DFT results

LaRuIn5 (space group P4/mmm), neutral In vacancy (12-fold site), 28-atom cell, from the pure elements; HSE (remark: doubtful: it includes the strain energy of another functional's geometry); ΔEf: 1.86 eV
TiOCl (space group Pmmn), sheet, 1 layer; rev-vdW-DF2; calculated band gap: 0.00 eV [measured: bulk TiOCl (Pmmn): band gap 1.8 eV (bulk)]
WVS3Se (space group P3m1), P substituting for S (site 1 of 6), 1 in 18; r2SCAN+D3(BJ); a-axis length: 3.212 Å; cell length c: 24.54 Å; doped-site bond distance d_avg, averaged over the 3 nearest neighbours: 2.399 Å; relative change in mean atomic volume: -0.233 %
monoclinic RbKAgP (space group P21/m, monoclinic); HSE; a-axis length: 6.319 Å; lattice constant b: 6.088 Å; cell length c: 6.514 Å; crystal density: 3.610 g/cm3; avg. NN distance rNN: 2.932 Å; average distance from P to its 2 nearest neighbors: 2.451 Å
rhombohedral NaLaSe2 (space group R-3m, rhombohedral), (11-20)-oriented surface, 13.0 Å thick; sX-LDA; calculated band gap: 2.27 eV
triclinic Hf2Ta3Mo3C8 (space group P1, triclinic); GGA-PBEsol; N(E) within ~0.4 eV of EF: 0.326 states/eV per atom
K2NiF4-type Ca2SiO4 (space group I4/mmm), Se substituting for O (next to 2 Si), 1 in 20; PBE0; calculated largest energy gap near the Fermi level: 5.971 eV; calculated energy of the lowest unoccupied state relative to the highest occupied state: 5.971 eV
trigonal SrCaSi (space group P31m, trigonal), Sr_Ca^×, 27-atom supercell, elemental reference states; GGA-PBEsol; ΔEf: 0.29 eV
Ta4NbV3C4 (space group P3m1), neutral Ta vacancy (site 3 of 4), 48-atom cell, from the pure elements; GGA-PBEsol; ΔEf: 5.28 eV
Y2C electride (space group R-3m), (10-11) surface, 12.2 Å film; MS-B86bl; calculated band gap: 0.00 eV [measured: bulk Y2C (R-3m): band gap 0 eV (metallic, no gap)]
tetragonal Sc2Zn2Al (space group P4/mbm, tetragonal), (100)-oriented surface, 6.7 Å thick; r²SCAN (remark: doubtful); N(E) within ~0.2 eV of EF: 0.871 states/eV per atom
orthorhombic CoPdNi4 (space group Cmmm, orthorhombic); r²SCAN (remark: doubtful: the cell isn't fully relaxed); cell volume per atom: 11.4 Å³/atom